DFT results

When titanium chromium antimonide (Ti$_8$CrSb$_2$) [Immm] is calculated with r2SCAN, the states at the Fermi level per eV per atom of its element (Ti 3d) is 0.76, the states at the Fermi level per eV per atom of its element (Cr 3d) is 0.38, the states at the Fermi level per eV per atom of its element (Sb 5s) is 0.008 and the states at the Fermi level per eV per atom of its element (Sb 5p) is 0.083.
We ran r2SCAN on the La-Y-Ag compound La$_3$YAg$_2$ [Pmc2$_1$] and found that its states at the Fermi level per eV per atom of its element (La 5d) is 1.08, its states at the Fermi level per eV per atom of its element (La 4f) is 0.12, its states at the Fermi level per eV per atom of its element (Y 4d) is 1.07 and its states at the Fermi level per eV per atom of its element (Ag 4d) is 0.068.
When La$_3$Te$_2$S [P$\bar{3}$m1] is calculated with r2SCAN+rVV10, the states at the Fermi level per eV per atom of its element (La 5d) is 0.93, the states at the Fermi level per eV per atom of its element (La 4f) is 0.22, the states at the Fermi level per eV per atom of its element (Te 5s) is 0.003, the states at the Fermi level per eV per atom of its element (Te 5p) is 0.085 and the states at the Fermi level per eV per atom of its element (S 3p) is 0.052.
We ran r2SCAN on strontium platinum ruthenium oxide (Sr$_2$PtRuO$_6$) [C2/m] and found that its states at the Fermi level per eV per atom of its element (Sr 4d) is 0.009, its states at the Fermi level per eV per atom of its element (Pt 5d) is 0.19, its states at the Fermi level per eV per atom of its element (Ru 4d) is 0.19 and its states at the Fermi level per eV per atom of its element (O 2p) is 0.069.